Computed values

| Compound | Case | Functional | Remark | Result |
|---|---|---|---|---|
| Si0.5Ge0.5(100)-(2×1):Cl with one Cl per dimer atom | Ru atom (bonded to 4 O) of intact adsorbed RuO4, surface coverage 0.82 nm⁻² | r2SCAN on r2SCAN+rVV10 geometries | one random arrangement of the alloy; at best metastable, as a reacted form is lower; a bond of the surface opens | Bader effective charge of ruthenium in the ground state 1.89 e |
| ruthenium interstitial in amorphous SrTiO3 | q = +1, ensemble mean over amorphous models, lowest-energy site in each | DFT-r2SCAN | a learned potential made the glass | atoms-in-molecules (AIM) charge on Ru 0.74 e; net magnetic moment (spin) 1 μ_B |